DFT results

Q: What does r²SCAN+rVV10 give for the band of the bend of OH bonded to Ga (6 modes per cell) on GaN(10-10), with one OH on each top Ga and one H on each top N (1.0 nm² cell)?
A: The harmonic wavenumber of the band's lowest mode is 893 cm-1 and the harmonic wavenumber of the band's highest mode is 946 cm-1.

Task: estimate the PBEsol (partly with r²SCAN force constants) + T-matrix and Boltzmann transport result for Si on the Ga site in α-Ga2O3 (+1 charge state, 1 × 10²⁰ defects per cm³, excluding phonon scattering by free carriers) (remark: the same calculation in r2SCAN missed its lab check on dopants that give free carriers; the defect's scattering is probably a little low).
Answer: mean phonon-defect scattering rate from the force-constant change alone (1.5 THz) 0.29 ns⁻¹, mean phonon-defect scattering rate from the force-constant change alone (2 THz) 1.4 ns⁻¹, mean phonon-defect scattering rate from the force-constant change alone (3 THz) 24 ns⁻¹, mean phonon-defect scattering rate from the force-constant change alone (4 THz) 41 ns⁻¹, mean phonon-defect scattering rate from the force-constant change alone (6 THz) 27 ns⁻¹ and mean phonon-defect scattering rate from the force-constant change alone (8 THz) 60 ns⁻¹

Task: estimate the PBE0-D3(BJ) on r²SCAN+rVV10 geometries result for the reaction P-O + NH3 → P-NH2 + H-O of one molecule with one P-O bond in Si28B6P4O75 model of BPSG with three B and two P for every 14 Si (for cleavage of one typical P–O bond of length 1.58 Å, P center bound to 4 O, departing O bound to 1 B and 1 P, P–O–B angle 140°) (remark: the glass is a bond-switching model).
Answer: calculated gap of the cell at Γ (before the molecule comes) 7.81 eV, calculated gap of the cell at Γ (with the molecule beside it, before it reacts) 7.69 eV, calculated gap of the cell at Γ (at the transition state) 6.74 eV and calculated gap of the cell at Γ (in the product) 7.67 eV

Q: What does HSE06 hybrid DFT give for free-standing monolayer MoS2 (2H) under 2% biaxial compression (remark: such values missed their lab check)?
A: The valence band maximum relative to the vacuum level is -6.28 eV.

Q: What does RPBE//rev-vdW-DF2 give for splitting of chemisorbed or physisorbed CH2OH into CH2* + OH* on aluminum-terminated θ-CuAl2(001)?
A: The activation barrier from the adsorbed reactant is 0.53 eV.

Q: What does r²SCAN+rVV10 give for H2 on hydroxylated monoclinic HfO2(-111) with 2.3 terminal and 2.3 bridging OH per nm² (molecular adsorbate, areal density 0.76 nm⁻²)?
A: The shortest bond from adsorbate H to surface Hf is 2.53 Å and the largest change in H-H bond length on adsorption is 0.012 Å.

Task: estimate the DFT-LDA result for polar orthorhombic (Pca21) HfO2 with La on 3.12% of the cation sites, Al on 3.12% of the cation sites and compensating vacancies on 1.56% of the O sites (stress-free, one quasi-random Hf30LaAlO63 cell, single domain, axis 1 the long one and 3 along the polarization as counted from fluorite) (remark: not checked against measurements).
Answer: piezoelectric constant e33 -1.75 C/m², piezoelectric constant e31 -1.22 C/m², piezoelectric constant e32 -1.53 C/m², piezoelectric constant e15 -0.17 C/m² and piezoelectric constant e24 0.52 C/m²

Q: What does DFT-LDA give for ZnO with 25% cation-site Cd doping in the layered-hexagonal (h-BN-type) phase, layers held planar (zero stress, one Zn36Cd12O48 special quasirandom structure (SQS)) (remark: not checked against measurements)?
A: The lattice constant a is 3.468 Å and the lattice constant c is 4.520 Å.